Simulation summary

According to DFT-r2SCAN, Al1 Cu1 O6 Si2 (C2/c) has a shear modulus μ of 80 GPa and an elastic modulus of 205 GPa.
At the DFT-r2SCAN level, SnSi9 (P2/c) shows a shear modulus μ of 62 GPa and an elastic modulus of 150 GPa.
According to DFT-r2SCAN, Mg3Be4P4H2 (R-3m) has a shear modulus μ of 59 GPa and an elastic modulus of 144 GPa.
At the DFT-r2SCAN level, Al2 Ir4 Si2 Sr1 (P4/mmm) shows a shear modulus μ of 117 GPa and an elastic modulus of 285 GPa.
At the DFT-r2SCAN level, Al2 Hf2 Nb3 Si2 (Pnma) shows a shear modulus μ of 103 GPa and an elastic modulus of 255 GPa.
According to r2SCAN+rVV10, Ba1 Cu1 Si1 (P6₃/mmc) has a shear modulus μ of 24 GPa and an elastic modulus of 62 GPa.
According to r2SCAN+rVV10, HgIn2TiS6 (I41/amd) has a shear modulus μ of 20 GPa and an elastic modulus of 55 GPa.
According to DFT-r2SCAN, NaYOs3Si3 (P4/nmm) has a shear modulus μ of 56 GPa and an elastic modulus of 141 GPa.